DFT results

crystal	symmetry	theory	crystallographic density Dx [g/cc]	average nearest-neighbor distance [Å]	length of lattice vector a [Å]	cell parameter along the c axis [Å]	average of the 4 shortest interatomic distances from the Na site [Å]
In₃NaSb₂Te₂	P4̄m2	PBEsol	4.942	2.845	4.580	13.87	3.056